| formula | case | method | remark | result |
|---|---|---|---|---|
| ZrN (100) surface, bare before adsorption, with 9.5 × 10¹⁴ S atoms/cm² adsorbed | reaction H2S(g) → S(surface) + H2(g), 0.84 nm^2 surface supercell | r2SCAN+rVV10 | not checked against measurements; a rebuilt layer, which a real surface needn't reach; the slab may be too thin | average reaction energy from zero to this coverage -1.60 eV |
| initially clean cubic TaN(100) with 5.2 nm⁻² of N replaced, each by 3 F | reaction N(surface) + 3 HF(g) → 3 F(surface) + NH3(g), 0.77 nm^2 surface supercell | r2SCAN+rVV10 | not checked against measurements; a rebuilt layer, which a real surface needn't reach; r2SCAN+rVV10's magnetism here may be an artefact; the slab may be too thin; the starting surface has a lower form | average reaction energy from zero to this coverage -4.07 eV; average reaction energy from 2.6 per nm² to this coverage -3.36 eV |
| mixed H/Cl-terminated Ge(100)-(2×1), made from the one-H-per-dimer-atom surface by replacing 0.8 H per nm² with Cl | reaction H(surface) + HCl(g) → Cl(surface) + H2(g), 1.28 nm^2 surface supercell | r2SCAN+rVV10 | this method missed its lab check on metals | average reaction energy from zero to this coverage -0.71 eV |
| In$_{0.5}$Ga$_{0.5}$As (110) surface, bare before adsorption, with 8.2 × 10¹⁴ Cl atoms/cm² adsorbed | reaction Cl(g) → Cl(surface), 1.46 nm^2 surface supercell | RPBE//r2SCAN+rVV10 | r2SCAN+rVV10 missed its lab check on metals; a rebuilt layer, which a real surface needn't reach; the alloy is an ordered stand-in | average reaction energy from zero to this coverage -2.66 eV |
| (11-20) face of 4H-SiC, initially bare, after uptake of 1.9 Br per square nanometre | reaction HBr(g) → Br(surface) + 1/2 H2(g), 1.07 nm^2 surface supercell | RPBE//r2SCAN+rVV10 | r2SCAN+rVV10 missed its lab check on metals | average reaction energy from zero to this coverage -0.90 eV |
| initially bare Ru(10-10), after adsorbing 6.5 Br per nm² | reaction HBr(g) → Br(surface) + 1/2 H2(g), 0.92 nm² cell | rev-vdW-DF2//r2SCAN+rVV10 | r2SCAN+rVV10 missed its lab check; r2SCAN+rVV10's magnetism here may be an artefact | average reaction energy from zero to this coverage -1.87 eV |
| Al(100) + 6.3 I/nm² (adsorbed on the bare surface) | reaction I(g) → I(surface), 1.27 nm^2 surface supercell | RPBE//r2SCAN+rVV10 | r2SCAN+rVV10 missed its lab check; a rebuilt layer, which a real surface needn't reach | average reaction energy from zero to this coverage -2.07 eV |
| Nb(110) + 6.5 S/nm² (adsorbed on the bare surface) | reaction S(g) → S(surface), 0.92 nm^2 surface supercell | RPBE//r2SCAN+rVV10 | r2SCAN+rVV10 missed its lab check | average reaction energy from zero to this coverage -5.71 eV |